Q: What does DFT-r2SCAN give for TiY<sub>2</sub>Ge<sub>2</sub> in P4/mbm?
A: The plasma frequency ω<sub>p</sub> is 1.40 eV, the Fermi-surface rms average of v<sub>F</sub> is 2.13 ×10⁵ m/s, the ρλ is 58.1 ×10⁻¹⁶ Ω m², the minimum unscreened plasma frequency is 1.26 eV, the ω<sub>p</sub>,max is 1.47 eV and the resistivity–mean free path product along the best axis is 52.9 ×10⁻¹⁶ Ω m².

Task: estimate the r²SCAN+rVV10 result for AuV2Te6 in #12.
Answer: plasma frequency ω<sub>p</sub> 1.70 eV, Fermi-surface rms average of v<sub>F</sub> 2.75 ×10⁵ m/s, ρλ 50.9 ×10⁻¹⁶ Ω m², minimum unscreened plasma frequency 0.94 eV, ω<sub>p</sub>,max 2.35 eV and resistivity–mean free path product along the best axis 27.1 ×10⁻¹⁶ Ω m²

Task: estimate the DFT-r2SCAN result for GaRh<sub>2</sub>La in R-3m.
Answer: plasma frequency ω<sub>p</sub> 4.01 eV, Fermi-surface rms average of v<sub>F</sub> 5.29 ×10⁵ m/s, ρλ 16.8 ×10⁻¹⁶ Ω m², minimum unscreened plasma frequency 3.71 eV, ω<sub>p</sub>,max 4.15 eV and resistivity–mean free path product along the best axis 16.1 ×10⁻¹⁶ Ω m²

Task: estimate the DFT-r2SCAN result for SrPdPtGa5 in Imm2.
Answer: plasma frequency ω<sub>p</sub> 5.01 eV, Fermi-surface rms average of v<sub>F</sub> 8.51 ×10⁵ m/s, ρλ 17.7 ×10⁻¹⁶ Ω m², minimum unscreened plasma frequency 4.26 eV, ω<sub>p</sub>,max 5.61 eV and resistivity–mean free path product along the best axis 14.5 ×10⁻¹⁶ Ω m²

Task: estimate the DFT-r2SCAN result for Ni4Zn8In in I4/mmm.
Answer: plasma frequency ω<sub>p</sub> 6.31 eV, Fermi-surface rms average of v<sub>F</sub> 7.24 ×10⁵ m/s, ρλ 9.27 ×10⁻¹⁶ Ω m², minimum unscreened plasma frequency 4.68 eV, ω<sub>p</sub>,max 6.99 eV and resistivity–mean free path product along the best axis 7.60 ×10⁻¹⁶ Ω m²

Q: What does DFT-r2SCAN give for Ca3GaAl in Cmcm?
A: The plasma frequency ω<sub>p</sub> is 4.53 eV, the Fermi-surface rms average of v<sub>F</sub> is 7.08 ×10⁵ m/s, the ρλ is 18.1 ×10⁻¹⁶ Ω m², the minimum unscreened plasma frequency is 4.43 eV, the ω<sub>p</sub>,max is 4.59 eV and the resistivity–mean free path product along the best axis is 17.9 ×10⁻¹⁶ Ω m².

Q: What does DFT-r2SCAN give for Sn<sub>8</sub>ZnSr<sub>4</sub> in Pmm2?
A: The plasma frequency ω<sub>p</sub> is 3.92 eV, the Fermi-surface rms average of v<sub>F</sub> is 6.56 ×10⁵ m/s, the ρλ is 22.7 ×10⁻¹⁶ Ω m², the minimum unscreened plasma frequency is 1.10 eV, the ω<sub>p</sub>,max is 4.90 eV and the resistivity–mean free path product along the best axis is 15.3 ×10⁻¹⁶ Ω m².

Q: What does DFT-r2SCAN give for InCu<sub>6</sub>Ca<sub>12</sub> in Im-3?
A: The plasma frequency ω<sub>p</sub> is 2.34 eV, the Fermi-surface rms average of v<sub>F</sub> is 2.88 ×10⁵ m/s and the ρλ is 27.9 ×10⁻¹⁶ Ω m².

Task: estimate the DFT-r2SCAN result for BiRh in Pnma.
Answer: plasma frequency ω<sub>p</sub> 3.37 eV, Fermi-surface rms average of v<sub>F</sub> 4.47 ×10⁵ m/s, ρλ 21.3 ×10⁻¹⁶ Ω m², minimum unscreened plasma frequency 3.05 eV, ω<sub>p</sub>,max 3.79 eV and resistivity–mean free path product along the best axis 18.0 ×10⁻¹⁶ Ω m²

Q: What does DFT-r2SCAN give for RhMgNa<sub>2</sub>O<sub>4</sub> in P2/m?
A: The plasma frequency ω<sub>p</sub> is 1.01 eV, the Fermi-surface rms average of v<sub>F</sub> is 0.96 ×10⁵ m/s, the ρλ is 53.1 ×10⁻¹⁶ Ω m², the minimum unscreened plasma frequency is 0.41 eV, the ω<sub>p</sub>,max is 1.31 eV and the resistivity–mean free path product along the best axis is 37.4 ×10⁻¹⁶ Ω m².

Task: estimate the DFT-r2SCAN result for Hf3Cu5 in P4/mmm.
Answer: plasma frequency ω<sub>p</sub> 2.45 eV, Fermi-surface rms average of v<sub>F</sub> 3.00 ×10⁵ m/s, ρλ 27.7 ×10⁻¹⁶ Ω m², minimum unscreened plasma frequency 1.64 eV, ω<sub>p</sub>,max 2.77 eV and resistivity–mean free path product along the best axis 22.8 ×10⁻¹⁶ Ω m²

Q: What does DFT-r2SCAN give for Cu<sub>5</sub>HfSc<sub>4</sub> in P4/mmm?
A: The plasma frequency ω<sub>p</sub> is 4.58 eV, the Fermi-surface rms average of v<sub>F</sub> is 4.48 ×10⁵ m/s, the ρλ is 11.1 ×10⁻¹⁶ Ω m², the minimum unscreened plasma frequency is 4.13 eV, the ω<sub>p</sub>,max is 4.79 eV and the resistivity–mean free path product along the best axis is 10.1 ×10⁻¹⁶ Ω m².